1. (010) CuCa2 surface [Pnma], 6.2 Å film: GGA-PBEsol vacuum work function 3.0 eV
2. Al2Zn3S6 [R3], point defect Cl_S (site 3 of 4), 1 in 18: r²SCAN lattice parameter a 6.592 Å, c-axis lattice parameter 18.47 Å, average bond length at the dopant site (3 nearest neighbors) 2.410 Å, volume change per atom 1.844 %